First-principles data

[r2SCAN+U] KNa2UBr6 [R3]: electrons per atom (filled shells, K 3p) = 6.0, band centre from the valence band top (filled shells, K 3p) = -13.97 eV, electrons per atom (filled shells, U 6d) = 1.7, electrons per atom (filled shells, U 5f) = 3.2, band centre from the valence band top (filled shells, U 5f) = -0.07 eV, electrons per atom (filled shells, Br 4p) = 5.5
[r2SCAN] Na4Au2BiAs [Amm2, orthorhombic]: electrons per atom (filled shells, Au 5d) = 9.8, band centre from the valence band top (filled shells, Au 5d) = -4.09 eV, electrons per atom (filled shells, Bi 6s) = 1.8, band centre from the valence band top (filled shells, Bi 6s) = -10.59 eV, electrons per atom (filled shells, Bi 6p) = 4.3, band centre from the valence band top (filled shells, Bi 6p) = -1.69 eV